DFT results

Q: What does r2SCAN give for C15 EuRh2?
A: The DOS near EF (about ±0.2 eV) is 2.271 states/eV per atom, the spin polarization ratio near the Fermi energy is 78.00 % and the maximum spin magnetic moment on a single atom is 6.426 μB.

Q: What does PBEsol give for Pt4SiGe3 (space group Pm) (+2% biaxial strain in the (100) plane)?
A: The DOS near EF (about ±0.2 eV) is 0.280 states/eV per atom, the elastic strain energy is 8.132 meV per atom and the avg. in-plane stress (+ = tension) is 3.986 GPa.

Task: estimate the rev-vdW-DF2 result for GeSb2Te4 (GST-124) (space group No. 160).
Answer: cell length a 4.247 Å, lattice parameter c 42.60 Å, density 6.187 g/cm^3, mean distance to the closest neighbouring atom 2.987 Å, min. Sb–1NN distance 3.008 Å and first-shell Sb bond distance (max.) 3.190 Å
Measurements on GeSb2Te4 (stable, layered, R-3m) find a density of 6.467 g/cm³ (calculated from lattice parameters).

Task: estimate the PBEsol result for Hf3GaC (space group Pm-3m).
Answer: ν (Hill average) 0.279, longitudinal sound velocity vl (polycrystalline) 4.751 km/s, shear sound speed (polycrystalline) 2.630 km/s and elastic-constant Debye temperature TD 339.0 K

Q: What does r2SCAN give for ScPd2Sb (space group No. 194)?
A: The mean atomic volume is 19 Å³ per atom.

Task: estimate the rev-vdW-DF2 result for AlB3N3P (space group Imm2).
Answer: mean atomic volume 15 Å³ per atom

Q: What does PET-OMat-S (machine-learned potential) give for Fe4Pt5Ni (space group P4/mmm)?
A: The c44 is 105.2 GPa, the ν (Hill average) is 0.298, the longitudinal sound velocity vl (polycrystalline) is 4.424 km/s, the shear sound speed (polycrystalline) is 2.373 km/s and the elastic-constant Debye temperature TD is 328.6 K.

Task: estimate the LDA result for Ti4PtSe10 (space group No. 164).
Answer: theoretical band gap 0.0 eV

Task: estimate the BLYP result for InScPt2Ga2 (space group P-3m1).
Answer: DOS near EF (about ±0.2 eV) 0.467 states/eV per atom

Task: estimate the r2SCAN result for Ru3Al2B2 (space group No. 65).
Answer: ΔEf -0.5 eV atom⁻¹

Q: What does LDA give for Ag7AuGa2Sb (space group No. 8)?
A: The DOS near EF (about ±0.4 eV) is 0.317 states/eV per atom.

Q: What does HSE06 give for Ti2Ta5 (space group No. 166)?
A: The DOS near EF (about ±0.2 eV) is 1.061 states/eV per atom.